Computed values

Task: estimate the r²SCAN+rVV10 with dielectric-dependent hybrid r²SCAN band edges result for cubic InAs(110) deposited on tetragonal InGaAs2(100) [zincblende (110)], lattice match 3 (remark: this method missed its lab check).
Answer: valence offset (film less substrate) -0.03 eV and conduction offset (film less substrate) -0.33 eV

Task: estimate the r²SCAN with hybrid band edges result for the a-Al0.8Sn0.2O1.6–GaN interface (remark: a learned potential made the glass).
Answer: hole barrier 1.509 eV

Q: What does r2SCAN give for La/Si(001)?
A: The interface energy is -1.81 J/m².

Q: What does r²SCAN+rVV10 with HSE06 band edges give for Fd-3m Si(111) on Pmn21 Cu2MgSiSe4(010)?
A: The valence offset (film less substrate) is 0.88 eV and the conduction offset (film less substrate) is -0.12 eV.